BeSi2Sb2 (Cmc2_1, no. 36)
functional: r2SCAN+rVV10
formation energy: 0.06 eV atom⁻¹

LiSrP (P63/mmc), start: r²SCAN
functional: GW (G₀W₀@r2SCAN)
calculated energy gap: 2.54 eV

GeSb2Se6 (P1, no. 1)
functional: r2SCAN+rVV10
formation energy: -0.22 eV atom⁻¹

Ni6Fe2O9 (P-31m, no. 162)
functional: r2SCAN+U
B_0: 185 GPa

Au4S (P-1, no. 2)
functional: r2SCAN+rVV10
net spin moment: 0.00 μB/atom

AgCuInGaS4 (I-4, no. 82)
functional: r2SCAN
volumetric mass density: 4.71 g/cm^3
formation energy with respect to competing phases: 7 meV/atom
crystal binding energy relative to isolated atoms: 3.61 eV atom⁻¹

VCu2Au (Pbcm)
functional: r2SCAN
largest site-resolved magnetic moment: 1.59 Bohr magnetons
magnetic polarization J: 0.00 T
magnitude of the spin polarization at the Fermi level: 0.00 %

SrSiN2 (Cmce, no. 64)
functional: SCAN
volumetric mass density: 4.38 g/cm^3